Simulation summary

formula & space group & system & theory & remark & migration barrier for diffusion in three dimensions (without zero-point energy) [eV] & migration barrier for diffusion in three dimensions (with zero-point energy from r2SCAN) [eV] \\
\hline
VSi$_2$ & P6$_2$22 & oxygen interstitial migration & PBEsol on rescaled r2SCAN geometries & not checked against measurements; a lower path may have been missed & 0.68 & 0.66 \\
Ni$_2$Al$_3$ & P$\bar{3}$m1 & chlorine interstitial migration & RPBE on rescaled r2SCAN geometries & not checked against measurements; the lowest interstitial has a host atom off its site, which may take a high barrier to reach; in the undisturbed crystal it would dissolve less, bind to vacancies much more strongly and perhaps move faster; the barrier for three-dimensional diffusion is at rougher settings; one hop wasn't confirmed by a DFT saddle, so a barrier may be higher; reaching this path from the most stable site may cost more & 3.22 & 3.21 \\
Pd2Si & P-62m & B migration by the interstitial mechanism & RPBE on rescaled r2SCAN geometries & not checked against measurements & 1.10 & 1.10 \\
CoSi & P2$_1$3 & chlorine interstitial migration & RPBE on rescaled r2SCAN geometries & not checked against measurements; the small cell strains the interstitial, raising its energy; the small cell strains the saddle, raising its energy; an unconverged hop may be higher; a lower path may have been missed & 0.57 & 0.55 \\
Ni$_3$Si & Pm$\bar{3}$m & bromine interstitial migration, resting state: Br_Si + kicked-out Si & r2SCAN+rVV10 on rescaled r2SCAN geometries & not checked against measurements; the small cell strains the interstitial, raising its energy; the small cell strains the saddle, raising its energy; reaching this path from the most stable site may cost more & 0.75 & 0.75 \\
Mo3Si & Pm-3n & Ar migration by the interstitial mechanism & RPBE on rescaled r2SCAN geometries & not checked against measurements; the small cell strains the interstitial, raising its energy & 0.41 & 0.40 \\